Calculated properties

Within TASK, near-interface V_Si in a SiO2/Si0.5Ge0.5(001) stack (Si0.5Ge0.5 strained to Si) (0.9 Å into the Si0.5Ge0.5 from interface 1, at a site bonded to 1 Ge + 2 O + 1 Si) (remark: one site in one model; the defect moves or rebonds away from this site; not converged with the cell's size; the same calculation in HSE06 missed its lab check) is found to have a thermodynamic charge-state transition energy (0/-1) from the valence band top of Si0.5Ge0.5 of 0.44 eV.